DFT results

At the DFT (PBE) level, the (211) surface plane of CsCl-type Mg0.5Hg0.5 shows a surface energy γ of 0.6 J m⁻². At the DFT (PBE) level, the (103) surface of BaNi2P2 (I4/mmm) (no spin) shows a surface energy γ of 0.6 J m⁻². According to r2SCAN+rVV10, the (311) surface plane of rock-salt niobium mononitride (remark: perhaps lowered by a distortion) has a surface energy γ of 2.1 J m⁻². At the r2SCAN meta-GGA level, the (10-1) surface of HfZr2 (C2/m) shows a surface energy γ of 2.0 J m⁻².